When a surface Co atom (bonded to 7 Si, and to As of the adsorbate; 0.4 Å below the adsorbate-free surface's top heavy atom) beside intact adsorbed AsH3 on bare CoSi2(111), ending in a Si-Co-Si trilayer (coverage 0.91 per nm²) is calculated with r²SCAN ΔSCF on r²SCAN+rVV10 geometries (remark: its lab check passed, but had no case like this; its calibration, in a metal, may not carry over), the Co 2p3/2 binding energy (referenced to the Fermi level, calibrated to one measured line) is 778.47 eV. When a surface Co atom (bonded to 9 Co, and to Cl and Mo of the adsorbate; 0.1 Å above the adsorbate-free surface's top heavy atom; one of 4 alike) beside intact adsorbed MoCl5 on adsorbate-free Co(0001) (surface coverage 1.19 nm⁻²) is calculated with RPBE ΔSCF on r²SCAN+rVV10 geometries (remark: its lab check passed, but had no case like this; its calibration, in a metal, may not carry over; at best metastable, as a reacted form is lower; about the mean of a spin-split line), the Co 2p3/2 binding energy (referenced to the Fermi level, calibrated to one measured line) is 778.12 eV.